DFT-r2SCAN gives Ta$_{7}$Nb$_{5}$ in Immm a mean Bader effective charge Q$_{B}$ of Ta of -0.08 e and a mean Bader effective charge Q$_{B}$ of Nb of 0.11 e.
DFT-r2SCAN predicts that V$_{2}$O$_{3}$(SO$_{4}$)$_{2}$ in P2$_{1}$/c has a mean Bader effective charge Q$_{B}$ of V of 2.33 e, a mean Bader effective charge Q$_{B}$ of S of 4.11 e and a mean Bader effective charge Q$_{B}$ of O of -1.17 e.
DFT-r2SCAN gives ErV$_{6}$Sn$_{6}$ in P6/mmm a mean Bader effective charge Q$_{B}$ of Er of 1.46 e, a mean Bader effective charge Q$_{B}$ of V of 0.52 e and a mean Bader effective charge Q$_{B}$ of Sn of -0.76 e.
r2SCAN+rVV10 gives KBN$_{2}$H$_{6}$ in P2$_{1}$ a mean Bader effective charge Q$_{B}$ of K of 0.86 e, a mean Bader effective charge Q$_{B}$ of B of 1.94 e, a mean Bader effective charge Q$_{B}$ of N of -0.94 e and a mean Bader effective charge Q$_{B}$ of H of -0.15 e.
DFT-r2SCAN predicts that Sn6TaOF15 in Cc has a mean Bader effective charge Q$_{B}$ of Sn of 1.62 e, a mean Bader effective charge Q$_{B}$ of Ta of 3.17 e, a mean Bader effective charge Q$_{B}$ of O of -1.20 e and a mean Bader effective charge Q$_{B}$ of F of -0.78 e.
DFT-r2SCAN predicts that AlAm2TaO6 in I4/m has a mean Bader effective charge Q$_{B}$ of Al of 2.60 e, a mean Bader effective charge Q$_{B}$ of Am of 1.65 e, a mean Bader effective charge Q$_{B}$ of Ta of 2.83 e and a mean Bader effective charge Q$_{B}$ of O of -1.45 e.
DFT-r2SCAN predicts that Y$_{2}$MgNi$_{2}$ in Immm has a mean Bader effective charge Q$_{B}$ of Y of 1.43 e, a mean Bader effective charge Q$_{B}$ of Mg of 1.23 e and a mean Bader effective charge Q$_{B}$ of Ni of -2.04 e.
DFT-r2SCAN gives Ta3VSe6 in P6322 a mean Bader effective charge Q$_{B}$ of Ta of 1.47 e, a mean Bader effective charge Q$_{B}$ of V of 1.29 e and a mean Bader effective charge Q$_{B}$ of Se of -0.95 e.
r2SCAN+rVV10 predicts that CsTl$_{5}$Bi$_{2}$ in Immm has a mean Bader effective charge Q$_{B}$ of Cs of 0.71 e, a mean Bader effective charge Q$_{B}$ of Tl of 0.03 e and a mean Bader effective charge Q$_{B}$ of Bi of -0.43 e.
r2SCAN+U predicts that Co$_{4}$AmO$_{8}$ in C2/m has a mean Bader effective charge Q$_{B}$ of Co of 1.49 e, a mean Bader effective charge Q$_{B}$ of Am of 2.39 e and a mean Bader effective charge Q$_{B}$ of O of -1.05 e.
DFT-r2SCAN predicts that Nb$_{18}$P$_{3}$O$_{50}$ in P1 has a mean Bader effective charge Q$_{B}$ of Nb of 2.88 e, a mean Bader effective charge Q$_{B}$ of P of 2.80 e and a mean Bader effective charge Q$_{B}$ of O of -1.21 e.
DFT-r2SCAN gives Ti5Si2As2 in Cmce a mean Bader effective charge Q$_{B}$ of Ti of 1.28 e, a mean Bader effective charge Q$_{B}$ of Si of -1.59 e and a mean Bader effective charge Q$_{B}$ of As of -1.60 e.
r2SCAN+rVV10 predicts that C$_{12}$H$_{8}$Br$_{2}$HgN$_{4}$ in P$\bar{1}$ has a mean Bader effective charge Q$_{B}$ of Hg of 0.79 e, a mean Bader effective charge Q$_{B}$ of C of 0.36 e, a mean Bader effective charge Q$_{B}$ of N of -1.29 e, a mean Bader effective charge Q$_{B}$ of H of 0.11 e and a mean Bader effective charge Q$_{B}$ of Br of -0.45 e.
r2SCAN+rVV10 gives KEuGeS4 in P21 a mean Bader effective charge Q$_{B}$ of K of 0.85 e, a mean Bader effective charge Q$_{B}$ of Eu of 1.79 e, a mean Bader effective charge Q$_{B}$ of Ge of 1.40 e and a mean Bader effective charge Q$_{B}$ of S of -1.01 e.
DFT-r2SCAN predicts that Ba$_{4}$B$_{8}$TeO$_{19}$ in Cc has a mean Bader effective charge Q$_{B}$ of Ba of 1.66 e, a mean Bader effective charge Q$_{B}$ of B of 2.43 e, a mean Bader effective charge Q$_{B}$ of Te of 3.44 e and a mean Bader effective charge Q$_{B}$ of O of -1.55 e.
r2SCAN+rVV10 gives C$_{17}$H$_{15}$N$_{3}$ in P$\bar{1}$ a mean Bader effective charge Q$_{B}$ of C of 0.20 e, a mean Bader effective charge Q$_{B}$ of H of 0.03 e and a mean Bader effective charge Q$_{B}$ of N of -1.29 e.
DFT-r2SCAN predicts that Sc$_{3}$RuIn$_{3}$Ge$_{2}$ in P$\bar{6}$2m has a mean Bader effective charge Q$_{B}$ of Sc of 1.53 e, a mean Bader effective charge Q$_{B}$ of Ru of -1.44 e, a mean Bader effective charge Q$_{B}$ of In of -0.01 e and a mean Bader effective charge Q$_{B}$ of Ge of -1.56 e.
DFT-r2SCAN predicts that Sr2MgAg3 in Cm has a mean Bader effective charge Q$_{B}$ of Sr of 1.32 e, a mean Bader effective charge Q$_{B}$ of Mg of 1.00 e and a mean Bader effective charge Q$_{B}$ of Ag of -1.21 e.
r2SCAN+rVV10 gives HgCd3As2Br2 in Pmma a mean Bader effective charge Q$_{B}$ of Hg of 0.14 e, a mean Bader effective charge Q$_{B}$ of Cd of 0.71 e, a mean Bader effective charge Q$_{B}$ of As of -0.52 e and a mean Bader effective charge Q$_{B}$ of Br of -0.62 e.
r2SCAN+rVV10 gives C$_{8}$H$_{8}$CuF$_{6}$N$_{4}$Sb in P$\bar{1}$ a mean Bader effective charge Q$_{B}$ of Cu of 0.82 e, a mean Bader effective charge Q$_{B}$ of Sb of 3.39 e, a mean Bader effective charge Q$_{B}$ of C of 0.54 e, a mean Bader effective charge Q$_{B}$ of N of -1.29 e, a mean Bader effective charge Q$_{B}$ of H of 0.12 e and a mean Bader effective charge Q$_{B}$ of F of -0.73 e.
DFT-r2SCAN predicts that AcIr$_{3}$Ge$_{2}$ in P6/mmm has a mean Bader effective charge Q$_{B}$ of Ac of 1.82 e, a mean Bader effective charge Q$_{B}$ of Ir of -0.84 e and a mean Bader effective charge Q$_{B}$ of Ge of 0.35 e.
r2SCAN+rVV10 predicts that C$_{12}$H$_{15}$NO in P2$_{1}$ has a mean Bader effective charge Q$_{B}$ of C of 0.16 e, a mean Bader effective charge Q$_{B}$ of H of 0.04 e, a mean Bader effective charge Q$_{B}$ of O of -1.22 e and a mean Bader effective charge Q$_{B}$ of N of -1.31 e.
DFT-r2SCAN gives MgRhSn4 in I4/mcm a mean Bader effective charge Q$_{B}$ of Mg of 1.56 e, a mean Bader effective charge Q$_{B}$ of Rh of -1.10 e and a mean Bader effective charge Q$_{B}$ of Sn of -0.12 e.
DFT-r2SCAN predicts that LaAsSe$_{3}$ in Pnma has a mean Bader effective charge Q$_{B}$ of La of 1.84 e, a mean Bader effective charge Q$_{B}$ of As of 0.64 e and a mean Bader effective charge Q$_{B}$ of Se of -0.83 e.
DFT-r2SCAN gives Ca$_{2}$Zn$_{15}$In$_{2}$ in R$\bar{3}$m a mean Bader effective charge Q$_{B}$ of Ca of 1.35 e, a mean Bader effective charge Q$_{B}$ of Zn of -0.17 e and a mean Bader effective charge Q$_{B}$ of In of -0.11 e.
DFT-r2SCAN gives ScZr$_{2}$Rh in P4mm a mean Bader effective charge Q$_{B}$ of Sc of 1.33 e, a mean Bader effective charge Q$_{B}$ of Zr of 0.29 e and a mean Bader effective charge Q$_{B}$ of Rh of -1.92 e.
DFT-r2SCAN predicts that U$_{6}$Co in I4/mcm has a mean Bader effective charge Q$_{B}$ of U of 0.15 e and a mean Bader effective charge Q$_{B}$ of Co of -0.90 e.
DFT-r2SCAN predicts that AgZn$_{3}$Al$_{3}$ in P6$_{3}$/m has a mean Bader effective charge Q$_{B}$ of Ag of -0.61 e, a mean Bader effective charge Q$_{B}$ of Zn of -0.20 e and a mean Bader effective charge Q$_{B}$ of Al of 0.40 e.
DFT-r2SCAN predicts that Sc$_{6}$CO$_{5}$ in C2/m has a mean Bader effective charge Q$_{B}$ of Sc of 1.69 e, a mean Bader effective charge Q$_{B}$ of C of -2.35 e and a mean Bader effective charge Q$_{B}$ of O of -1.56 e.
r2SCAN+U predicts that CoPtAsO6 in P-31c has a mean Bader effective charge Q$_{B}$ of Co of 1.56 e, a mean Bader effective charge Q$_{B}$ of Pt of 1.77 e, a mean Bader effective charge Q$_{B}$ of As of 2.83 e and a mean Bader effective charge Q$_{B}$ of O of -1.03 e.
DFT-r2SCAN predicts that LiSrHg$_{2}$F$_{8}$ in P$\bar{1}$ has a mean Bader effective charge Q$_{B}$ of Li of 0.93 e, a mean Bader effective charge Q$_{B}$ of Sr of 1.73 e, a mean Bader effective charge Q$_{B}$ of Hg of 1.47 e and a mean Bader effective charge Q$_{B}$ of F of -0.70 e.
r2SCAN+rVV10 gives TlCeHgTe$_{3}$ in Cmcm a mean Bader effective charge Q$_{B}$ of Tl of 0.53 e, a mean Bader effective charge Q$_{B}$ of Ce of 1.68 e, a mean Bader effective charge Q$_{B}$ of Hg of -0.02 e and a mean Bader effective charge Q$_{B}$ of Te of -0.73 e.